Calculated properties

HgReCl6 (space group P-31c) / r2SCAN+rVV10 / heat of formation: -0.89 eV atom⁻¹
Li3Ni2RuO6 (space group C2/m) / r2SCAN+U / largest local moment: 1.66 μ_B / spontaneous magnetization: 0.00 T / energy advantage of parallel spin alignment over the best alternative arrangement: -25 meV per magnetic atom
tetragonal BaZnBiSb (space group I4/mmm, no. 139) / r2SCAN / heat of formation: -0.71 eV atom⁻¹
Ba2YbCl6 (space group P-3m1) / r2SCAN+rVV10 / net spin moment: 0.00 μ_B/atom
CsRbMg2F6 (space group Fm-3m) / r2SCAN0 / average volume per atom: 13.9 Å³ per atom
trigonal BaCd2P2 (space group P-3m1, no. 164) / r2SCAN+rVV10 / average volume per atom: 25.3 Å³ per atom
perovskite YGaO3 (space group Pnma, no. 62) / r2SCAN / calculated VBM–CBM gap: 4.81 eV
orthorhombic RbLiLu2O4 (space group Amm2, no. 38) / r2SCANh / net spin moment: 0.00 μ_B/atom
orthorhombic Cs2ZnPb (space group Cmcm, no. 63) / r2SCAN+rVV10 / calculated VBM–CBM gap: 0.77 eV
hexagonal Ge2SeS (space group P63mc, no. 186) / r2SCAN / electronic contribution to the dielectric constant from r2SCAN: 13.94
tetragonal Zr10Co10Ga10H9 (space group P-4, no. 81) / r2SCAN / ρ: 7.46 g/cm3 / energy relative to the most stable decomposition products: 66 meV/atom / cohesive energy (E_coh): 4.38 eV atom⁻¹ / DOS at the Fermi level: 0.41 per eV per atom
orthorhombic KOsWO6 (space group Ima2, no. 46) / r2SCAN+rVV10 / net spin moment: 0.00 μ_B/atom